crystal  space group  case  functional  remark  result
tetragonal Ti2VCN2  #139  neutral vacancy on the vanadium sublattice, 30-atom simulation cell  r²SCAN  -  average nearest-neighbor outward relaxation at the defect site 0.043 Å; largest host-atom relaxation distance 0.148 Å
TiSn3S8  P3m1  neutral S vacancy (site 1 of 8), 48-atom cell  r2SCAN+D3(BJ)  -  average nearest-neighbor outward relaxation at the defect site 0.300 Å; largest host-atom relaxation distance 0.303 Å
orthorhombic Fe4PtPd3  #51  neutral antisite Pt on the Pd sublattice (site 3 of 3), 32-atom simulation cell  r²SCAN  -  average nearest-neighbor outward relaxation at the defect site -0.003 Å; largest host-atom relaxation distance 0.038 Å
Pb6CdSnS8  P2/m  neutral Pb vacancy (site 1 of 4), 32-atom cell  r²SCAN  -  average nearest-neighbor outward relaxation at the defect site 0.107 Å; largest host-atom relaxation distance 0.299 Å
orthorhombic Ta7Mo  #47  neutral vacancy on the Ta sublattice (site 4 of 5), 32-atom simulation cell  r²SCAN  doubtful: the result may have an error that comes from the set-up or the analysis  average nearest-neighbor outward relaxation at the defect site -0.042 Å
CuMnFe4O8  F-43m  neutral Mn-on-Fe antisite, 28-atom cell  r²SCAN  -  average nearest-neighbor outward relaxation at the defect site -0.096 Å; largest host-atom relaxation distance 0.107 Å
tetragonal Fe2Co3  #139  neutral vacancy on the Fe sublattice, 25-atom simulation cell  PBEsol  -  average nearest-neighbor outward relaxation at the defect site -0.049 Å; largest host-atom relaxation distance 0.070 Å
monoclinic MgMnBi2S4Cl2  #12  neutral vacancy on the S sublattice (4-fold site), 30-atom simulation cell  HSE06  not the ground state  average nearest-neighbor outward relaxation at the defect site -0.043 Å; largest host-atom relaxation distance 0.289 Å